Simulation summary

[ωB97X-D3(BJ)] metathesis reaction ZrF4 + SiH(CH3)3 → ZrHF3 + SiF(CH3)3 in the gas phase: Zr–H internuclear separation for the new bond in the first-listed product = 1.85 Å, Zr–H Mayer bond order in the first product (new bond) = 0.97, Hirshfeld charge q(Zr) in the first product = 0.95 e, r(Si–F) for the bond formed in the second product = 1.62 Å, Mayer bond order (MBO) of the newly formed Si–F bond in the second product = 1.07, Hirshfeld charge on Si in the second product = 0.45 e